Simulation summary

Ga2Al2AsSb3 (space group Pm, no. 6), arsenic-site tellurium (next to 1 Al and 3 Ga), site fraction 1/4 by PET-OMat-S+D3(BJ) (machine-learned potential) -> substitution energy 0.25 eV